Computed values

RPBE + harmonic transition-state theory on rescaled r2SCAN geometries and vibrations run on one additional H atom incorporated in an amorphous MoN matrix, mean over cells, no tunneling (remark: not checked against measurements; an unconverged hop may be higher; for H in metallic glasses such barriers are mostly above the measured ones; a learned potential made the glass; may be off by several orders of magnitude) finished: diffusion coefficient at 25 °C as log₁₀(D/(m²/s)) = -27.0, diffusion coefficient at 100 °C as log₁₀(D/(m²/s)) = -22.9, diffusion coefficient at 400 °C as log₁₀(D/(m²/s)) = -15.5
RPBE + harmonic transition-state theory on rescaled r2SCAN geometries and vibrations run on cubic Rh (space group Fm-3m), interstitial O (O_i) diffusion (remark: the same calculation in r2SCAN missed its lab check on diffusivities) finished: log₁₀[D(100 °C)/(m² s⁻¹)] = -24.6, log₁₀[D(400 °C)/(m² s⁻¹)] = -16.4, log₁₀[D(800 °C)/(m² s⁻¹)] = -12.6, effective activation energy of diffusivity, −kB d(ln D)/d(1/T), at 400 °C = 1.36 eV, log₁₀ of the diffusivity prefactor in m²/s at 400 °C = -6.2
RPBE + harmonic transition-state theory on rescaled r2SCAN geometries and vibrations run on orthorhombic Ni2Si (space group Pnma), interstitial C (C_i) diffusion, in the fastest direction, along [010] (remark: not checked against measurements) finished: log₁₀[D(100 °C)/(m² s⁻¹)] = -17.3, log₁₀[D(400 °C)/(m² s⁻¹)] = -12.4, log₁₀[D(800 °C)/(m² s⁻¹)] = -10.0, effective activation energy of diffusivity, −kB d(ln D)/d(1/T), at 400 °C = 0.83 eV, log₁₀ of the diffusivity prefactor in m²/s at 400 °C = -6.2
PBEsol + harmonic transition-state theory on rescaled r2SCAN geometries and vibrations run on cubic Ni3Al (space group Pm-3m), interstitial H (H_i) diffusion, no tunneling (remark: not checked against measurements; run without spin, though r2SCAN would give the crystal moments) finished: log₁₀[D(100 °C)/(m² s⁻¹)] = -22.2, log₁₀[D(400 °C)/(m² s⁻¹)] = -14.6, log₁₀[D(800 °C)/(m² s⁻¹)] = -11.1, effective activation energy of diffusivity, −kB d(ln D)/d(1/T), at 400 °C = 1.25 eV, log₁₀ of the diffusivity prefactor in m²/s at 400 °C = -5.2
r2SCAN + harmonic transition-state theory run on orthorhombic IrSi (space group Pnma), interstitial O (O_i) diffusion, in the fastest direction, along [010] (remark: not checked against measurements; one hop wasn't confirmed by a DFT saddle, so a barrier may be higher; most of the impurity would be trapped at vacancies, so a measured diffusivity would be lower) finished: log₁₀[D(100 °C)/(m² s⁻¹)] = -11.1, log₁₀[D(400 °C)/(m² s⁻¹)] = -9.3, log₁₀[D(800 °C)/(m² s⁻¹)] = -8.4, effective activation energy of diffusivity, −kB d(ln D)/d(1/T), at 400 °C = 0.31 eV, log₁₀ of the diffusivity prefactor in m²/s at 400 °C = -6.9
PBEsol + harmonic transition-state theory on rescaled r2SCAN geometries and vibrations run on one additional H atom incorporated in an amorphous Ta4N5 matrix, mean over cells, no tunneling (remark: not checked against measurements; for H in metallic glasses such barriers are mostly above the measured ones; a learned potential made the glass; may be off by several orders of magnitude) finished: diffusion coefficient at 25 °C as log₁₀(D/(m²/s)) = -34.4, diffusion coefficient at 100 °C as log₁₀(D/(m²/s)) = -28.8, diffusion coefficient at 400 °C as log₁₀(D/(m²/s)) = -18.7
r2SCAN + harmonic transition-state theory run on one additional H atom incorporated in an amorphous TiN matrix, mean over cells, no tunneling (remark: not checked against measurements; for H in metallic glasses such barriers are mostly above the measured ones; a learned potential made the glass; may be off by several orders of magnitude) finished: diffusion coefficient at 25 °C as log₁₀(D/(m²/s)) = -39.3, diffusion coefficient at 100 °C as log₁₀(D/(m²/s)) = -32.6, diffusion coefficient at 400 °C as log₁₀(D/(m²/s)) = -20.8
r2SCAN+rVV10 + harmonic transition-state theory on rescaled r2SCAN geometries and vibrations run on Ti5Si3 (space group P63/mcm), O migration by the interstitial mechanism, in the fastest direction, along [001] (remark: not checked against measurements) finished: log₁₀[D(100 °C)/(m² s⁻¹)] = -42.5, log₁₀[D(400 °C)/(m² s⁻¹)] = -26.4, log₁₀[D(800 °C)/(m² s⁻¹)] = -19.0, effective activation energy of diffusivity, −kB d(ln D)/d(1/T), at 400 °C = 2.67 eV, log₁₀ of the diffusivity prefactor in m²/s at 400 °C = -6.5
RPBE + harmonic transition-state theory on rescaled r2SCAN geometries and vibrations run on orthorhombic TiSi2 (space group Cmcm), interstitial O (O_i) diffusion, in the slowest direction, along [010] (remark: not checked against measurements; most of the impurity would be trapped at vacancies, so a measured diffusivity would be lower; reaching this path from the most stable site may cost more) finished: log₁₀[D(100 °C)/(m² s⁻¹)] = -18.3, log₁₀[D(400 °C)/(m² s⁻¹)] = -12.7, log₁₀[D(800 °C)/(m² s⁻¹)] = -10.2, effective activation energy of diffusivity, −kB d(ln D)/d(1/T), at 400 °C = 0.92 eV, log₁₀ of the diffusivity prefactor in m²/s at 400 °C = -5.9
RPBE + harmonic transition-state theory on rescaled r2SCAN geometries and vibrations run on Al3Sc (space group Pm-3m), C migration by the interstitial mechanism (remark: not checked against measurements) finished: log₁₀[D(100 °C)/(m² s⁻¹)] = -29.1, log₁₀[D(400 °C)/(m² s⁻¹)] = -18.6, log₁₀[D(800 °C)/(m² s⁻¹)] = -13.7, effective activation energy of diffusivity, −kB d(ln D)/d(1/T), at 400 °C = 1.75 eV, log₁₀ of the diffusivity prefactor in m²/s at 400 °C = -5.5
RPBE + harmonic transition-state theory on rescaled r2SCAN geometries and vibrations run on hexagonal TaN (space group P-6m2), interstitial H (H_i) diffusion, no tunneling, in the slowest direction, within the (001) plane (remark: not checked against measurements) finished: log₁₀[D(100 °C)/(m² s⁻¹)] = -38.2, log₁₀[D(400 °C)/(m² s⁻¹)] = -23.6, log₁₀[D(800 °C)/(m² s⁻¹)] = -16.9, effective activation energy of diffusivity, −kB d(ln D)/d(1/T), at 400 °C = 2.41 eV, log₁₀ of the diffusivity prefactor in m²/s at 400 °C = -5.6
RPBE + harmonic transition-state theory on rescaled r2SCAN geometries and vibrations run on NiSi (space group Pnma), N migration by the interstitial mechanism, in the fastest direction, along [100] (remark: not checked against measurements; one hop wasn't confirmed by a DFT saddle, so a barrier may be higher; reaching this path from the most stable site may cost more) finished: log₁₀[D(100 °C)/(m² s⁻¹)] = -16.3, log₁₀[D(400 °C)/(m² s⁻¹)] = -12.1, log₁₀[D(800 °C)/(m² s⁻¹)] = -10.1, effective activation energy of diffusivity, −kB d(ln D)/d(1/T), at 400 °C = 0.71 eV, log₁₀ of the diffusivity prefactor in m²/s at 400 °C = -6.8
RPBE + harmonic transition-state theory on rescaled r2SCAN geometries and vibrations run on trigonal V2N (space group P-31m), interstitial H (H_i) diffusion, no tunneling, in the fastest direction, within the (001) plane (remark: not checked against measurements; reaching this path from the most stable site may cost more) finished: log₁₀[D(100 °C)/(m² s⁻¹)] = -15.4, log₁₀[D(400 °C)/(m² s⁻¹)] = -11.3, log₁₀[D(800 °C)/(m² s⁻¹)] = -9.5, effective activation energy of diffusivity, −kB d(ln D)/d(1/T), at 400 °C = 0.67 eV, log₁₀ of the diffusivity prefactor in m²/s at 400 °C = -6.3
RPBE + harmonic transition-state theory on rescaled r2SCAN geometries and vibrations run on cubic CoSi (space group P213), interstitial F (F_i) diffusion (remark: not checked against measurements; most of the impurity would be trapped at vacancies, so a measured diffusivity would be lower) finished: log₁₀[D(100 °C)/(m² s⁻¹)] = -13.3, log₁₀[D(400 °C)/(m² s⁻¹)] = -10.2, log₁₀[D(800 °C)/(m² s⁻¹)] = -8.7, effective activation energy of diffusivity, −kB d(ln D)/d(1/T), at 400 °C = 0.52 eV, log₁₀ of the diffusivity prefactor in m²/s at 400 °C = -6.3
RPBE + harmonic transition-state theory on rescaled r2SCAN geometries and vibrations run on TiAl3 (space group I4/mmm), C migration by the interstitial mechanism, in the slowest direction, nearly isotropic (remark: not checked against measurements) finished: log₁₀[D(100 °C)/(m² s⁻¹)] = -32.8, log₁₀[D(400 °C)/(m² s⁻¹)] = -20.7, log₁₀[D(800 °C)/(m² s⁻¹)] = -15.0, effective activation energy of diffusivity, −kB d(ln D)/d(1/T), at 400 °C = 2.02 eV, log₁₀ of the diffusivity prefactor in m²/s at 400 °C = -5.5
r2SCAN+rVV10 + harmonic transition-state theory on rescaled r2SCAN geometries and vibrations run on Mo (space group Im-3m), P migration by the interstitial mechanism (remark: not checked against measurements; the barrier differs much at the rougher settings that chose the path; most of the impurity would be trapped at vacancies, so a measured diffusivity would be lower) finished: log₁₀[D(100 °C)/(m² s⁻¹)] = -11.8, log₁₀[D(400 °C)/(m² s⁻¹)] = -9.8, log₁₀[D(800 °C)/(m² s⁻¹)] = -8.9, effective activation energy of diffusivity, −kB d(ln D)/d(1/T), at 400 °C = 0.33 eV, log₁₀ of the diffusivity prefactor in m²/s at 400 °C = -7.3